{"compound": "Se4SnTe2Zn5", "space_group": "Pmm2, No. 25", "method": "PET-MAD-S 1.6 (machine-learned potential)", "formation energy from the elements [eV per atom]": -0.20}
{"compound": "MnPd7", "space_group": "Cmmm, No. 65", "method": "PET-OMat-S (machine-learned potential)", "formation energy from the elements [eV per atom]": -0.14}